{"compound": "B3NP2", "space_group": "Imm2", "system": "(100) in-plane biaxial strain of +3%, no out-of-plane cell relaxation", "method": "PBEsol", "remark": "doubtful: the k-points may have missed a band edge, or a crossing of bands", "electron effective mass [m0]": 0.37}
{"compound": "ordered Ga0.5Al0.5Sb", "space_group": "Pmc2_1", "method": "PBE", "electron effective mass [m0]": 0.03}
{"compound": "Li2NbBiO6", "space_group": "R-3", "system": "+3% uniaxial deformation along [0001], cell otherwise fixed", "method": "PBEsol", "electron effective mass [m0]": 0.75}
{"compound": "ideal β-cristobalite GeO2", "space_group": "Fd-3m", "method": "PBEsol", "electron effective mass [m0]": 0.30}
{"compound": "LiSbOSe", "space_group": "R3m", "method": "PBEsol", "electron effective mass [m0]": 0.37}
{"compound": "CdSiO3", "space_group": "R32", "method": "PBE", "electron effective mass [m0]": 0.25}
{"compound": "Pb3ZrTi2O9", "space_group": "Pm", "system": "(001) in-plane biaxial strain of +3.6%, no out-of-plane cell relaxation", "method": "PBE", "remark": "doubtful", "electron effective mass [m0]": 1.18}
{"compound": "matlockite-type SrFCl", "space_group": "P4/nmm", "system": "+1.5% uniaxial strain along [100]", "method": "LDA", "electron effective mass [m0]": 0.55}